[r2SCAN+rVV10] a free-standing (001) film of 6 cation layers cut from tetragonal (P42/nmc) ZrO2, indexed on a 3.6 × 3.6 × 5.2 Å cell, with 2 NH3 taken up on each face per 26 Å² cell (remark: not checked against measurements; it may have no barrier to the lower form; only metastable): surface stress along the cell's 5.08 Å edge (positive if tensile) = -0.59 N/m, surface stress perpendicular to the cell's 5.08 Å edge (positive if tensile) = -0.59 N/m, magnitude of the shear surface stress along the cell's 5.08 Å edge = 1.60 N/m